Simulation summary

According to DFT (PBEsol), the (110) GaNiFeMn surface (F-43m, No. 216) (4.0-Å-thick slab) has a mean nearest-neighbour distance of 2.441 angstrom, a slab thickness between the outermost nuclei of 2.756 angstrom and a minimum atomic pair distance r_min of 2.415 angstrom. At the r2SCAN meta-GGA level, the (001) Bi2GaIn8 surface (Immm, No. 71) (8.1-Å-thick slab) shows a mean nearest-neighbour distance of 3.128 angstrom, a slab thickness between the outermost nuclei of 6.934 angstrom and a minimum atomic pair distance r_min of 2.979 angstrom. According to r2SCAN meta-GGA, the (100) Ga2Rh2Sr surface (I4/mmm, No. 139) (8.6-Å-thick slab) has a mean nearest-neighbour distance of 2.587 angstrom, a slab thickness between the outermost nuclei of 6.630 angstrom and a minimum atomic pair distance r_min of 2.396 angstrom. According to r2SCAN meta-GGA, the (10-11) Co3Rh2 surface (R-3m, No. 166) (6.7-Å-thick slab) has a mean nearest-neighbour distance of 2.454 angstrom, a slab thickness between the outermost nuclei of 6.100 angstrom and a minimum atomic pair distance r_min of 2.369 angstrom. At the HSE06 hybrid DFT level, the (101) surface of KTlSe2 (I4/mcm) (13.2 Å film) shows a mean nearest-neighbour distance of 2.808 angstrom, a slab thickness between the outermost nuclei of 11.97 angstrom and a minimum atomic pair distance r_min of 2.474 angstrom. According to r2SCAN meta-GGA, the (11-20) Ag3Pt surface (R-3m, No. 166) (5.6-Å-thick slab) has a mean nearest-neighbour distance of 2.741 angstrom, a slab thickness between the outermost nuclei of 4.217 angstrom and a minimum atomic pair distance r_min of 2.652 angstrom. According to r2SCAN meta-GGA, the (110) GaZn4Ba5 surface (P4/mmm, No. 123) (8.5-Å-thick slab) has a mean nearest-neighbour distance of 3.424 angstrom, a slab thickness between the outermost nuclei of 5.801 angstrom and a minimum atomic pair distance r_min of 3.320 angstrom. According to DFT (PBEsol), the (110) surface of Ru2Co2CuAl5 (P4/mmm) (8.4 Å film) has a mean nearest-neighbour distance of 2.461 angstrom, a slab thickness between the outermost nuclei of 6.601 angstrom and a minimum atomic pair distance r_min of 2.367 angstrom. At the DFT (PBEsol) level, the (010) surface of Sr4Cu2Al3 (C2/m) (8.0 Å film) shows a mean nearest-neighbour distance of 2.747 angstrom, a slab thickness between the outermost nuclei of 8.082 angstrom and a minimum atomic pair distance r_min of 2.383 angstrom. According to r2SCAN meta-GGA, the (110) MoNb surface (Pm-3m, No. 221) (11.3-Å-thick slab) has a mean nearest-neighbour distance of 2.744 angstrom, a slab thickness between the outermost nuclei of 8.996 angstrom and a minimum atomic pair distance r_min of 2.728 angstrom. According to r2SCAN meta-GGA, the (010) FeSc2Si2 surface (C2/m, No. 12) (5.9-Å-thick slab) has a mean nearest-neighbour distance of 2.495 angstrom, a slab thickness between the outermost nuclei of 4.213 angstrom and a minimum atomic pair distance r_min of 2.305 angstrom. According to r2SCAN meta-GGA, the (10-10) ScYSe2 surface (P-3m1, No. 164) (9.9-Å-thick slab) has a mean nearest-neighbour distance of 2.750 angstrom, a slab thickness between the outermost nuclei of 8.903 angstrom and a minimum atomic pair distance r_min of 2.681 angstrom. According to r2SCAN meta-GGA, the (110) Au2Zr3Hf surface (P4mm, No. 99) (6.9-Å-thick slab) has a mean nearest-neighbour distance of 2.863 angstrom, a slab thickness between the outermost nuclei of 4.776 angstrom and a minimum atomic pair distance r_min of 2.746 angstrom. According to HSE06 hybrid DFT, the (010) Pb5Se3Te2 surface (Immm, No. 71) (6.3-Å-thick slab) has a mean nearest-neighbour distance of 2.872 angstrom, a slab thickness between the outermost nuclei of 4.040 angstrom and a minimum atomic pair distance r_min of 2.780 angstrom. At the HSE06 hybrid DFT level, the (010) TiZr2GeO8 surface (Imm2, No. 44) (9.9-Å-thick slab) shows a mean nearest-neighbour distance of 1.878 angstrom, a slab thickness between the outermost nuclei of 9.256 angstrom and a minimum atomic pair distance r_min of 1.720 angstrom. According to DFT (PBEsol), a (11-20) film of Ba2MgAu6Al (about 10 Å thick (on the ordered crystal's own axes), with Cu for the outermost Au) has a mean nearest-neighbour distance of 2.652 angstrom, a distance between the outermost atomic planes of 8.829 angstrom and a substituent–host nearest-neighbor distance in the film of 2.553 angstrom. According to r2SCAN meta-GGA, the (111) Pd6BBi2 surface (Fm-3m, No. 225) (9.6-Å-thick slab) has a mean nearest-neighbour distance of 2.285 angstrom, a slab thickness between the outermost nuclei of 7.587 angstrom and a minimum atomic pair distance r_min of 2.076 angstrom. According to r2SCAN meta-GGA, the (010) InCuY4 surface (P21/m, No. 11) (7.0-Å-thick slab) has a mean nearest-neighbour distance of 2.931 angstrom, a slab thickness between the outermost nuclei of 6.531 angstrom and a minimum atomic pair distance r_min of 2.758 angstrom. According to r2SCAN meta-GGA, the (100) NbNaKOF5 surface (P4/nmm, No. 129) (8.9-Å-thick slab) has a mean nearest-neighbour distance of 2.046 angstrom, a slab thickness between the outermost nuclei of 8.577 angstrom and a minimum atomic pair distance r_min of 1.721 angstrom. According to DFT (PBEsol), the (110) Co4RhTi5 surface (P4/mmm, No. 123) (8.3-Å-thick slab) has a mean nearest-neighbour distance of 2.455 angstrom, a slab thickness between the outermost nuclei of 6.509 angstrom and a minimum atomic pair distance r_min of 2.304 angstrom. According to r2SCAN meta-GGA, the (100) Ir2Si surface (Pnma, No. 62) (13.1-Å-thick slab) has a mean nearest-neighbour distance of 2.408 angstrom, a slab thickness between the outermost nuclei of 12.15 angstrom and a minimum atomic pair distance r_min of 2.300 angstrom. According to r2SCAN meta-GGA, the (110) Al3Ag surface (P4/nmm, No. 129) (4.1-Å-thick slab) has a mean nearest-neighbour distance of 2.810 angstrom, a slab thickness between the outermost nuclei of 2.083 angstrom and a minimum atomic pair distance r_min of 2.790 angstrom. According to HSE06 hybrid DFT, the (010) BiCuO2 surface (C2/m, No. 12) (9.0-Å-thick slab) has a mean nearest-neighbour distance of 1.883 angstrom, a slab thickness between the outermost nuclei of 7.255 angstrom and a minimum atomic pair distance r_min of 1.799 angstrom. At the r2SCAN meta-GGA level, the (110) Zn2CaSr3 surface (P4mm, No. 99) (5.4-Å-thick slab) shows a mean nearest-neighbour distance of 3.118 angstrom, a slab thickness between the outermost nuclei of 2.991 angstrom and a minimum atomic pair distance r_min of 2.972 angstrom.